Simulation summary

* ScAlB2N4 (space group P1), P1 order with 56% unlike pairs: GGA-PBEsol (remark: doubtful: the cells may differ in a second way, such as a distortion that only some of them made, so their differences needn't come from the stated change) ΔHf -1.3 eV/atom
* Al2LaScO6 (space group P-3m1): MACE-MPA-0 (machine-learned potential) ΔHf -3.3 eV/atom
* Cu2NF (space group P-4m2): GGA-PBEsol average DOS within approximately ±0.2 eV of the Fermi level 0.331 states/eV per atom, average Fermi velocity 3.509 10⁵ m/s
* MnCoPtNi (space group Pmmm), -2.25% biaxial strain in the (100) plane, other dimensions held: GGA-PBEsol (remark: doubtful) average DOS within approximately ±0.2 eV of the Fermi level 1.027 states/eV per atom, strain energy Es 21.68 meV atom⁻¹